[r2SCAN shifted to the HSE06 gap] As2 Ru3 Ti2 (space group No. 160): calculated absorption edge offset above E_g = 0.15 eV, absorption threshold for vertical transitions at α = 10 μm⁻¹ = 1.66 eV, linear absorption coefficient (direct transitions, 589 nm) = 51 per μm, theoretical maximum power conversion efficiency of a 0.5 μm thick solar cell from direct absorption = 25.7 %